Calculated properties

Q: What does BEEF-vdW on rescaled rev-vdW-DF2 geometries give for inward diffusion of N at the Al-terminated NiAl(100) surface (the most weakly bound atom of an adsorbed layer of 10.6 N atoms/nm² (7 per cell), with the others left on the surface, from its most stable site up to 2.15 Å deep to that 2.15 to 4.3 Å deep) (remark: not checked against measurements; metastable, as a structure with another adatom moved lies lower; not the effective barrier, as the route passes a lower minimum that would trap the atom)?
A: The energy of the saddle point relative to the starting site (without zero-point energy) is 2.99 eV.

Task: estimate the r2SCAN+rVV10 on rescaled rev-vdW-DF2 geometries result for outward migration of hydrogen at W(110) (H coverage 15.8 atoms/nm² (9 per cell), most weakly bound atom moving from its most stable subsurface site (depth ≤ 2.15 Å) to its most stable surface site, the rest staying adsorbed) (remark: not checked against measurements; metastable, as a structure with another adatom moved lies lower; the saddle leads to a state with another adatom moved; not the effective barrier, as the route passes a lower minimum that would trap the atom).
Answer: energy of the saddle point relative to the starting site (without zero-point energy) 0.08 eV

Q: What does rev-vdW-DF2 give for outward diffusion of F at the Si-terminated C49-TiSi2(021) surface (axes a < c < b, the most weakly bound atom of an adsorbed layer of 9.8 F atoms/nm² (8 per cell), with the others left on the surface, from its most stable site 2.37 to 4.73 Å deep to that up to 2.37 Å deep) (remark: not checked against measurements; the real surface would probably be partly covered by its own adatoms; a lower minimum on the inner side makes the barrier from there higher; the saddle leads to a state with a displaced host atom; not the effective barrier, as the route passes a lower minimum that would trap the atom)?
A: The energy of the saddle point relative to the starting site (without zero-point energy) is 0.22 eV.

Q: What does RPBE on rescaled rev-vdW-DF2 geometries give for diffusion of subsurface N toward the Co/Si-terminated CoSi(100) surface (N coverage 10.3 atoms/nm² (8 per cell), most weakly bound atom moving from its most stable subsurface site (depth ≤ 2.15 Å) to its most stable surface site, the rest staying adsorbed) (remark: not checked against measurements; metastable, as a structure with a displaced host atom lies lower; a whole plane shifted sideways, so it may depend on the slab's size; the saddle leads to a state with a displaced host atom; not the effective barrier, as the route passes a lower minimum that would trap the atom)?
A: The energy of the saddle point relative to the starting site (without zero-point energy) is 0.46 eV.

Task: estimate the RPBE on rescaled rev-vdW-DF2 geometries result for outward migration of phosphorus at Ir(111) (1.7 P·nm⁻², most stable 2.15–4.3 Å subsurface site → most stable surface site) (remark: not checked against measurements; a host atom moved far off its site; a lower minimum on the inner side makes the barrier from there higher; the saddle leads to a state with a displaced host atom; not the effective barrier, as the route passes a lower minimum that would trap the atom).
Answer: energy of the saddle point relative to the starting site (without zero-point energy) 0.25 eV

Task: estimate the RPBE on rescaled rev-vdW-DF2 geometries result for diffusion of subsurface N toward the Al/Rh-terminated RhAl(110) surface (N coverage 5.3 atoms/nm² (4 per cell), most weakly bound atom moving from its most stable subsurface site (depth ≤ 2.15 Å) to its most stable surface site, the rest staying adsorbed) (remark: not checked against measurements; the highest saddle may be that of a move along the surface; not the effective barrier, as the route passes a lower minimum that would trap the atom).
Answer: energy of the saddle point relative to the starting site (without zero-point energy) 0.33 eV

Q: What does r2SCAN+rVV10 on rescaled rev-vdW-DF2 geometries give for P migration (inward) at tetragonal WSi2(112) (Si termination) (1.2 P/nm², most stable site at depth ≤ 2.15 Å → most stable site at 2.15–4.3 Å depth) (remark: not checked against measurements; a host atom moved far off its site; metastable, as a structure with a displaced host atom lies over 1 eV lower; the saddle leads to a state with a displaced host atom; not the effective barrier, as the route passes a lower minimum that would trap the atom)?
A: The energy of the saddle point relative to the starting site (without zero-point energy) is 2.08 eV.

Task: estimate the rev-vdW-DF2 result for inward diffusion of N at the stepped Ru(10-15) surface (1.0 N atoms/nm², from its most stable site up to 2.15 Å deep to that 2.15 to 4.3 Å deep) (remark: not checked against measurements; not the effective barrier, as the route passes a lower minimum that would trap the atom).
Answer: energy of the saddle point relative to the starting site (without zero-point energy) 2.45 eV

Q: What does RPBE on rescaled rev-vdW-DF2 geometries give for inward hopping of O at the Si termination of Mo3Si(110) (most weakly bound atom of a 4.4 atoms/nm² O adlayer (3 per cell), the rest remaining adsorbed, from its most stable subsurface site within 2.15 Å of the surface to its most stable site at a depth of 2.15–4.3 Å) (remark: not checked against measurements; a host atom moved far off its site; not the effective barrier, as the route passes a lower minimum that would trap the atom)?
A: The energy of the saddle point relative to the starting site (without zero-point energy) is 1.98 eV.

Q: What does BEEF-vdW on rescaled rev-vdW-DF2 geometries give for inward diffusion of S at the Al/Sc-terminated Al3Sc(111) surface (1.1 S atoms/nm², from its most stable site up to 2.15 Å deep to that 2.15 to 4.3 Å deep) (remark: not checked against measurements; metastable, as a structure with a displaced host atom lies over 1 eV lower; the saddle leads to a state with a displaced host atom; not the effective barrier, as the route passes a lower minimum that would trap the atom)?
A: The energy of the saddle point relative to the starting site (without zero-point energy) is 1.25 eV.

Task: estimate the rev-vdW-DF2 result for inward hopping of F at the Si termination of TaSi2(10-12) (most weakly bound atom of a 9.8 atoms/nm² F adlayer (10 per cell), the rest remaining adsorbed, from its most stable subsurface site within 2.15 Å of the surface to its most stable site at a depth of 2.15–4.3 Å) (remark: not checked against measurements; the layer reconstructs the surface, and other reconstructions may be lower; metastable, as a structure with a displaced host atom lies over 1 eV lower; the saddle leads to a state with a displaced host atom; not the effective barrier, as the route passes a lower minimum that would trap the atom).
Answer: energy of the saddle point relative to the starting site (without zero-point energy) 1.06 eV

Q: What does r2SCAN+rVV10 on rescaled rev-vdW-DF2 geometries give for diffusion of subsurface F toward the Co/Si-terminated CoSi2(110) surface (F coverage 4.9 atoms/nm² (4 per cell), most weakly bound atom moving from its most stable subsurface site (depth ≤ 2.15 Å) to its most stable surface site, the rest staying adsorbed) (remark: not checked against measurements; metastable, as a structure with a displaced host atom lies over 1 eV lower; not the effective barrier, as the route passes a lower minimum that would trap the atom)?
A: The energy of the saddle point relative to the starting site (without zero-point energy) is 0.47 eV.

Task: estimate the rev-vdW-DF2 result for near-surface O out-diffusion in tetragonal MoSi2(112) (Si-terminated) (weakest-bound O_ads of 8 per cell (9.7 atoms nm⁻²), starting 2.15–4.3 Å below the surface and ending in the first 2.15 Å below it, both at minimum-energy sites, coadsorbates staying on the surface) (remark: not checked against measurements; the layer reconstructs the surface, and other reconstructions may be lower; a lower minimum on the inner side makes the barrier from there higher; not the effective barrier, as the route passes a lower minimum that would trap the atom).
Answer: energy of the saddle point relative to the starting site (without zero-point energy) 0.62 eV

Q: What does r2SCAN+rVV10 on rescaled rev-vdW-DF2 geometries give for inward diffusion of S at the Si/Ti-terminated TiSi(210) surface (axes b < c < a, 1.0 S atoms/nm², from its most stable site up to 2.15 Å deep to that 2.15 to 4.3 Å deep) (remark: not checked against measurements; metastable, as a structure with a displaced host atom lies over 1 eV lower; the saddle leads to a state with a displaced host atom; not the effective barrier, as the route passes a lower minimum that would trap the atom)?
A: The energy of the saddle point relative to the starting site (without zero-point energy) is 1.22 eV.

Q: What does r2SCAN+rVV10 on rescaled rev-vdW-DF2 geometries give for N in-diffusion at Ni/Si-terminated NiSi(010) (axis order b < a < c, weakest-bound atom of the adsorbed N layer, 5.2 nm⁻² or 3 per cell, with the others on the surface, most stable site (depth ≤ 2.15 Å) to most stable site (depth 2.15–4.3 Å)) (remark: not checked against measurements; not the effective barrier, as the route passes a lower minimum that would trap the atom)?
A: The energy of the saddle point relative to the starting site (without zero-point energy) is 1.55 eV.

Task: estimate the rev-vdW-DF2 result for N migration (outward) at RuAl(100) (Al termination) (N coverage 5.6 atoms/nm² (4 per cell), most weakly bound atom moving from its most stable subsurface site (depth ≤ 2.15 Å) to its most stable surface site, the rest staying adsorbed) (remark: not checked against measurements; metastable, as a structure with another adatom moved lies lower; the saddle leads to a state with another adatom moved; not the effective barrier, as the route passes a lower minimum that would trap the atom).
Answer: energy of the saddle point relative to the starting site (without zero-point energy) 0.30 eV